Calculated properties

Na1 Se2 Yb1 [P6_3/mmc]
functional: PET-OMat-S (machine-learned potential)
bulk modulus B_0: 41 GPa

Mg2AlBiO6 [R3], +1.6% biaxial strain in the (0001) plane, other dimensions held
functional: DFT (r2SCAN)
remark: doubtful
harmonic mean of the directional hole effective masses: 2.201 m_e

Cu3Au-type PtNi3, -1.5% uniaxial strain along [110]
functional: DFT (PBEsol)
density ρ: 13.30 g/cc
average nearest-neighbour interatomic distance: 2.507 angstrom
shortest Ni–neighbor distance in the first coordination shell: 2.507 angstrom
distance from nickel to the furthest atom in its first coordination sphere: 2.547 angstrom
mean ε_trans: 0.440 %

Ba3 O24 Sr5 Ti8 [P4/mmm], +3% biaxial strain in the (110) plane, other dimensions held
functional: DFT (LDA)
calculated E_g (direct): 1.831 eV

Ni3 Ta2 [P4/nmm], +1% biaxial strain in the (001) plane, other dimensions held
functional: DFT (r2SCAN)
average nearest-neighbour interatomic distance: 2.594 angstrom
shortest Ni–neighbor distance in the first coordination shell: 2.592 angstrom
distance from nickel to the furthest atom in its first coordination sphere: 2.633 angstrom

C2H8Cl2N4Se2Zn [P-1]
functional: mBJ
remark: doubtful
harmonic mean of the directional hole effective masses: 5.411 m_e

Ag3 La4 Pd1 [Pmm2], -1.5% biaxial strain in the (001) plane
functional: DFT (r2SCAN)
a-axis lattice constant: 3.979 angstrom
lattice parameter b: 4.820 angstrom
c-axis length: 11.59 angstrom
density ρ: 7.365 g/cc
average nearest-neighbour interatomic distance: 3.092 angstrom
shortest La–neighbor distance in the first coordination shell: 3.115 angstrom

L10 CoPt, -1.5% biaxial strain in the (001) plane
functional: PBEsol+DMFT
calculated E_gap: 0.00 eV
observed: unstrained CoPt (phase not stated): band gap = 0 eV (metallic, no gap)

Al5 Ir3 Pt2 [P4/mmm], on the lattice of Pt2Ni3Al5
functional: DFT (r2SCAN)
electronic density of states near the Fermi level (within about 0.2 eV): 0.360 states/eV per atom

Sr3HfZrO7 [I4mm]
functional: DFT (r2SCAN)
enthalpy of formation: -3.55 eV/atom

Fe3 O9 Sc1 Sr2 [P-3m1]
functional: DFT (r2SCAN)
electronic density of states near the Fermi level (within about 0.4 eV): 0.240 states/eV per atom
spin polarisation near the Fermi level: -21.27 %
maximum site-projected spin moment: 3.463 μB

VTe2 [R3m], at 1.5 GPa
functional: r2SCAN+D3(BJ)
magnetization M: 0.34 μ_B/atom

Cd5Mg2Te7 [R3m], -2.4% uniaxial strain along [0001], other dimensions held
functional: DFT (PBEsol)
electron effective mass m*: 0.09 m_e

Al1 Co3 Cu2 [Amm2]
functional: MACE-MPA-0 (machine-learned potential)
enthalpy of formation: -0.06 eV/atom

B1 Pd3 Sc1 [Pm-3m]
functional: DFT (r2SCAN)
enthalpy of formation: -0.55 eV/atom

C10H8Br2Cl2Sb2Pt [P-1]
functional: HSE03+SOC
calculated E_gap: 0.61 eV

Fe3 Pd3 Pt2 [P-4m2], +4.5% biaxial strain in the (001) plane
functional: EAM (force field)
mean atomic volume: 13.4 Å³/atom

C2 Hf3 Nb1 Si2 [P-3m1], P-3m1 order with 0% unlike pairs
functional: PET-MAD-S 1.6 (machine-learned potential)
mean atomic volume: 15.1 Å³/atom

Ag2 Cr2 S6 Sn1 [C2/m], C2/m order with 33% unlike pairs
functional: DFT (PBEsol)
electronic density of states near the Fermi level (within about 0.4 eV): 0.256 states/eV per atom
spin polarisation near the Fermi level: 57.98 %
maximum site-projected spin moment: 2.813 μB

Ni2RhAl5 [P2]
functional: SevenNet-l3i5 (machine-learned potential)
bulk modulus B_0: 147 GPa

K2CaTiSe4 [P2/m]
functional: DFT (PBEsol)
enthalpy of formation: -1.36 eV/atom

Cu4 W1 [R-3m]
functional: DFT (PBEsol)
remark: without LO-TO splitting
highest optical phonon frequency at Γ: 252 cm⁻¹

Ni1 Ru5 W2 [Amm2], -2% biaxial strain in the (001) plane
functional: DFT (r2SCAN)
calculated E_gap: 0.00 eV

Au2CdSiSeTe3 [P1]
functional: DFT (r2SCAN)
electron effective mass m*: 0.34 m_e

C10H8BrN3O2 [P2_1/m], +2% biaxial strain in the (001) plane, other dimensions held
functional: rVV10
remark: doubtful
electron effective mass m*: 9.15 m_e

Ag2 Se1 Si1 Sr1 Te3 [P1]
functional: DFT (r2SCAN)
density ρ: 5.561 g/cc
average nearest-neighbour interatomic distance: 2.612 angstrom
a-axis lattice constant: 6.655 angstrom
lattice parameter b: 6.795 angstrom
c-axis length: 6.818 angstrom
average distance from the Te site to the atoms in its nearest-neighbour shell: 2.525 angstrom

HfZr2S2Te3Se [P1]
functional: HISS
remark: doubtful: it includes the strain energy of another functional's geometry
total energy minus that of the Cm configuration in which 44% of pairs are unlike: -1.851 meV per atom

WP2 (tungsten diphosphide) [Cmc2_1], +1.2% shear strain between [100] and [001]
functional: DFT (PBEsol)
electronic density of states near the Fermi level (within about 0.2 eV): 0.182 states/eV per atom
strain energy E_s: 1.073 meV per atom
shear stress: 1.958 GPa

Co1 Cr2 Ir2 Ni1 [Pm]
functional: PET-OMat-S (machine-learned potential)
enthalpy of formation: -0.13 eV/atom

AgInTe2 (silver indium ditelluride) [Pca2_1]
functional: DFT (PBEsol)
energy difference ΔE with respect to the Pna21 ordered configuration: 52.69 meV per atom

Al3 Mn2 Ni1 [P4/mmm]
functional: WC
magnetization M: 0.69 μ_B/atom

Ag1 Br2 Cs1 [P4/nmm]
functional: optB88-vdW
calculated E_g (direct): 2.228 eV